Calculations on a Mn_In center in zinc-blende InAs in F-43m, cubic (q = -1, 5 unpaired spins) with HSE06 yield an onsite force constant Φ_ii of the manganese atom along any direction of 6.5 eV/Å².